Simulation summary

r2SCAN meta-GGA run on CaMg2Sn2 (P4/nmm) finished: density of states at the Fermi level with spin-orbit coupling = 0.14 per eV per atom